SnCdPb4S6 (P-3m1)
functional: r2SCAN
atomic volume: 25 Å^3/atom

In4NP3 (P3m1)
functional: vdW-DF
atomic volume: 25 Å^3/atom